With PBEsol, we obtain for triclinic BeZnPb₂Sb₂As₂ (P1, No. 1) an E_f of 0.08 eV/atom.
With HISS, we obtain for cubic La₃AlO (Pm3̄m, No. 221) ([110]–[001] shear strain: +2.25%) an average DOS within approximately ±0.2 eV of the Fermi level of 0.466 states/eV per atom, an E(ε) − E(0) of 1.534 meV/atom and a shearing stress (τ) of 0.895 GPa.
Calculations on monoclinic Sc₃Tl₂InS₆ (C2/m, No. 12) with r2SCAN+rVV10 yield a V/N of 22.7 Å^3/atom.
Calculations on rhombohedral CuGeAsSe (R3m, No. 160) with SevenNet-l3i5 (machine-learned potential) yield a V/N of 22.7 Å^3/atom.
With PBEsol, we obtain for LuInV2O8 (I-4) a cell parameter a of 4.925 angstrom, a lattice constant c of 10.93 angstrom, a ρ_calc of 6.508 g/cc and an avg. NN distance r_NN of 1.816 angstrom.
Calculations on NbRuIrCo (Pmmm) with PBEsol yield a V/N of 13.6 Å^3/atom.
Calculations on cubic Cu₆In₂N (Fm3̄m, No. 225) with r2SCAN+D3(BJ) (remark: doubtful) yield an average DOS within approximately ±0.2 eV of the Fermi level of 0.458 states/eV per atom.
Calculations on orthorhombic WMo₂ (Fmmm, No. 69) (with the lattice vectors of NbMo₂) with r²SCAN (remark: without LO-TO splitting) yield an ω_max(Γ) of 225 cm⁻¹.